First-principles data

When SrAg$_2$SeTe in P3m1 (+1.5% biaxial strain in the (10-10) plane) is calculated with r²SCAN, the volume is 28 Å³ per atom. We ran LDA on ordered Zr$_{0.5}$Ti$_{0.5}$O$_2$ in C2/m and found that its volume is 12 Å³ per atom. When HfMn2As2 in I4/mmm (+1% biaxial strain in the (110) plane) is calculated with GGA-PBEsol, the volume is 15 Å³ per atom. We ran rVV10 on C$_{14}$H$_{10}$Ga$_2$Cl$_4$O$_4$ in P$\bar{1}$ and found that its volume is 13 Å³ per atom.